[r²SCAN] Zr3Ni2Zn3 (P-62m): electronic DOS at the Fermi energy = 0.84 per eV per atom
[r²SCAN] Ho3 Na3 S8 Te1 (R-3m): electron density-of-states effective mass = 1.3 m_e, effective density of states in the conduction band at 300 K = 3.7e+19 per cm³, energy separation to the next conduction band = 0.63 eV, effective mass of a hole (m*_h) = 1.0 m_e, valence-band density-of-states effective mass = 5.2 m_e, VB effective density of states at 300 K = 3e+20 per cm³
[r2SCAN+U] GdTiO3 (Pnma): VB effective density of states at 300 K = 7.4e+20 per cm³, E(VB) − E(VB−1) in the spin channel of the valence-band maximum = 0.00 eV
[r2SCAN shifted to the HSE06 gap] Ag1 Ge2 Hf1 O7 (C2): calculated E_onset − E_g = 0.14 eV, lowest photon energy with direct absorption coefficient α_dir ≥ 10 μm⁻¹ = 2.21 eV, direct-transition absorption coefficient α(589 nm) = 0.00 per μm, photovoltaic efficiency limit of a 0.5 μm film from direct optical transitions = 16.8 %
[HSE] Cl2 Mn4 O7 Si1 Te1 (P2₁/m): calculated minimum direct band gap = 3.75 eV, calculated E_gap with SO coupling = 3.71 eV
[HSE] NaAuS4O14 (P21/c): calculated minimum direct band gap = 3.67 eV, calculated E_gap with SO coupling = 3.72 eV, calculated direct gap E_g,dir with spin-orbit coupling included = 3.72 eV
[r²SCAN] Sc4Au3Sn (R-3m): Sc 3d PDOS per atom integrated over occupied states = 1.9, centroid of the occupied Sc 3d PDOS (E_F = 0) = -2.26 eV, Au 5d PDOS per atom integrated over occupied states = 9.6, centroid of the occupied Au 5d PDOS (E_F = 0) = -5.10 eV, Sn 5s PDOS per atom integrated over occupied states = 1.5, centroid of the occupied Sn 5s PDOS (E_F = 0) = -7.87 eV
[r²SCAN] Ca1 Cu1 Mg1 (P-62m): Drude plasma frequency = 4.62 eV, Fermi velocity v_F (rms) = 5.85 ×10⁵ m/s, interconnect figure of merit ρλ = 14.5 ×10⁻¹⁶ Ω m², ω_p,min = 4.40 eV, highest plasma frequency ω_p in any direction = 5.04 eV, ρλ along the most favorable axis = 12.9 ×10⁻¹⁶ Ω m²
[r²SCAN] LaCoNiGe2 (I-4m2): N_5d(E_F) of La in states/(eV·La atom) = 0.54, N_4f(E_F) of La in states/(eV·La atom) = 0.075, N_3d(E_F) of Co in states/(eV·Co atom) = 0.55, N_3d(E_F) of Ni in states/(eV·Ni atom) = 0.37, N_4s(E_F) of Ge in states/(eV·Ge atom) = 0.032, N_4p(E_F) of Ge in states/(eV·Ge atom) = 0.23
[r2SCAN+U+rVV10] Cr3SeBr7 (P3m1): average partial charge on chromium by Bader partitioning = 1.42 e, average partial charge on selenium by Bader partitioning = -0.63 e, average partial charge on bromine by Bader partitioning = -0.52 e
[r²SCAN] Ba4SrO5 (I4/m): hydrostatic pressure coefficient of the energy gap = -39.1 meV/GPa, calculated volume deformation potential of the band gap a_V = 3.03 eV, calculated direct band gap deformation potential ∂E_g,dir/∂ln V = 3.03 eV, bulk modulus −V(∂P/∂V) = 77.6 GPa
[r2SCAN+rVV10] CsLuPo2 (R-3m): Cs 5p PDOS per atom integrated over occupied states = 6.0, cesium 5p band centre (filled states only, valence band top at zero) = -9.31 eV, Lu 5d PDOS per atom integrated over occupied states = 1.8, lutetium 5d band centre (filled states only, valence band top at zero) = -2.63 eV, Lu 4f PDOS per atom integrated over occupied states = 14, lutetium 4f band centre (filled states only, valence band top at zero) = -5.37 eV
[r²SCAN] Fe1 Ir1 Ru1 W1 (Pmmm): unscreened Drude plasma energy = 4.15 eV, smallest principal Drude plasma energy ħω_p = 3.78 eV, solar absorptance at zero transmittance = 34 %, VLT (10 nm film) = 10 %, energy width ΔE of the hyperbolic window = 0.00 eV, ⟨ε_2^inter⟩ (800–2500 nm) = 62
[r²SCAN] Dy1 N3 Tm2 (P-3m1): electron effective mass m* = 0.20 m_e
[r²SCAN] La3 Pt4 Sn4 (Immm): total DOS at the Fermi energy calculated with SOC = 0.58 per eV per atom
[r²SCAN] Mg1 Pt1 Sn2 (P2₁/m): CIE L* = 82, a* = 1, CIELAB b* = 0.00, chroma in the CIE L*a*b* colour space = 1